{"compound": "PtAgAuZn", "space_group": "#99", "method": "r²SCAN", "electrons per atom (filled shells, Pt 5d)": 9.3, "band centre from the Fermi level (filled shells, Pt 5d) [eV]": -3.00, "electrons per atom (filled shells, Ag 4d)": 9.9, "band centre from the Fermi level (filled shells, Ag 4d) [eV]": -4.51, "electrons per atom (filled shells, Au 5d)": 9.8, "band centre from the Fermi level (filled shells, Au 5d) [eV]": -4.82}
{"compound": "YAg6In6", "space_group": "#71", "method": "r²SCAN", "nearest neighbours (Ag–Ag) [Å]": 2.84, "nearest neighbours (Ag–In) [Å]": 2.87, "nearest neighbours (In–In) [Å]": 2.95, "nearest neighbours (Y–In) [Å]": 3.31}
{"compound": "Mg2In5Bi5", "space_group": "C2/m", "method": "r²SCAN+rVV10", "absorption of a small sphere in water (400 to 700 nm) [μm²/μm³]": 10, "absorption of a small sphere in water (700 to 1350 nm) [μm²/μm³]": 3.0}
{"compound": "Fr3Hg2F9", "space_group": "P-3m1", "method": "r²SCAN", "electrons per atom (filled shells, Hg 5d)": 9.6, "band centre from the valence band top (filled shells, Hg 5d) [eV]": -5.15, "electrons per atom (filled shells, F 2p)": 5.7, "band centre from the valence band top (filled shells, F 2p) [eV]": -2.19}
{"compound": "AuTc(PO4)2", "space_group": "P-1", "method": "r²SCAN", "nearest neighbours (P–O) [Å]": 1.52, "nearest neighbours (Tc–O) [Å]": 1.96, "nearest neighbours (Au–O) [Å]": 2.04}
{"compound": "Ag2MnCr2S6", "space_group": "#12", "method": "r²SCAN", "magnetic moment [μB/atom]": 0.00}
{"compound": "Tl2PaI4Br2", "space_group": "C2/m", "method": "r²SCAN+rVV10", "electron density of states mass [m_e]": 3.9, "effective density of conduction states at 300 K [per cm³]": 2e+20, "distance to the next conduction band of its spin [eV]": 0.00, "distance to the conduction bottom of the other spin [eV]": 0.42, "hole density of states mass [m_e]": 14, "effective density of valence states at 300 K [per cm³]": 1.3e+21}
{"compound": "SrPaUS6", "space_group": "#163", "method": "r²SCAN+rVV10", "mean Bader basin volume (Sr) [Å³]": 20.2, "mean Bader basin volume (Pa) [Å³]": 18.8, "mean Bader basin volume (U) [Å³]": 18.4, "mean Bader basin volume (S) [Å³]": 32.6}
{"compound": "YAuIn5", "space_group": "P4/mmm", "method": "r²SCAN", "mean Bader charge (Y) [e]": 1.50, "mean Bader charge (Au) [e]": -1.08, "mean Bader charge (In) [e]": -0.08}
{"compound": "YZrIr4", "space_group": "F-43m", "method": "r²SCAN", "elastic constant (C11) [GPa]": 352, "elastic constant (C12) [GPa]": 181, "elastic constant (C44) [GPa]": 134}
{"compound": "Y3RhSe2", "space_group": "Immm", "method": "r²SCAN", "nearest neighbours (Y–Rh) [Å]": 2.73, "nearest neighbours (Y–Se) [Å]": 2.93}
{"compound": "LaNiGa2", "space_group": "#65", "method": "r²SCAN", "formation energy [eV/atom]": -0.67}
{"compound": "Y6RhBi2", "space_group": "P-62m", "method": "r²SCAN+rVV10", "states at the Fermi level [per eV per atom]": 0.51}
{"compound": "LiCaSb", "space_group": "#62", "method": "r²SCAN", "electrons per atom (filled shells, Sb 5s)": 1.7, "band centre from the valence band top (filled shells, Sb 5s) [eV]": -8.86, "electrons per atom (filled shells, Sb 5p)": 4.9, "band centre from the valence band top (filled shells, Sb 5p) [eV]": -1.97}
{"compound": "SrCu4Sb2", "space_group": "#136", "method": "r²SCAN", "quadrupole coupling size (Cu) [MHz]": 3.57, "highest NQR line (Cu) [MHz]": 1.85, "field gradient Vzz (Sb) [×10²¹ V/m²]": -27.1, "field gradient's asymmetry (Sb)": 0.57, "quadrupole coupling size (Sb) [MHz]": 356, "highest NQR line (Sb) [MHz]": 101}
{"compound": "Cu2PuS3", "space_group": "P21/m", "method": "r²SCAN+rVV10", "mean Bader basin volume (Cu) [Å³]": 13.0, "mean Bader basin volume (Pu) [Å³]": 18.5, "mean Bader basin volume (S) [Å³]": 23.5}